crystal & symmetry & system & functional & remark & isotropic ²⁹Si hyperfine coupling a [MHz] & axial ²⁹Si hyperfine coupling b (A∥ = a + 2b) [MHz] \\
\hline
diamond cubic Si & - & C_Si–Bi_Si center, charge 0, spin 1/2, about C3v symmetry, nucleus: Si with 4 Si at 2.35 to 2.36 Å, 9.35 Å from the atom with the most spin, mean of 3 alike & DFT-HSE06 & rough, as it's sensitive to the k-mesh; the isotropic part lacks core polarization & -11.2 & -0.13 \\
quartz (SiO2) & P3221 & Zr_Si–Hf_Si center, charge +1, spin 1/2, about C1 symmetry, nucleus: Si with 4 O at 1.60 to 1.62 Å, 3.28 Å from the atom with the most spin & PBEsol on HSE06 geometries & the isotropic part lacks core polarization & 1.88 & -0.38 \\
4H-SiC & P63mc & vanadium substitutional on Si next to a Sc substitutional on Si, 4H polytype, charge -1, spin 1/2, on the quasi-cubic site of Si and the quasi-cubic site of Si, about C1 symmetry, nucleus: Si with 4 C at 1.86 to 1.89 Å, 3.07 Å from the atom with the most spin, mean of 2 alike & r2SCAN on HSE06 geometries & the isotropic part lacks core polarization & -30.8 & -1.70 \\
beta-Si3N4 & P63/m & Ir_Si defect, charge -1, spin 1, about Cs symmetry, nucleus: Si with 4 N at 1.67 to 1.79 Å, 2.8 Å from the atom with the most spin & r2SCAN on HSE06 geometries & the ground state is unsure; the isotropic part lacks core polarization & 4.56 & -0.82 \\
zinc-blende SiGe & F-43m & Sb_Si–P_Ge center, an ordered alloy, charge +1, spin 1/2, about C3v symmetry, nucleus: Si with 4 Ge at 2.38 to 2.40 Å, 6.44 Å from the atom with the most spin, mean of 3 alike & DFT-HSE06 & rough, as it's sensitive to the k-mesh; the isotropic part lacks core polarization & -16.5 & -1.22 \\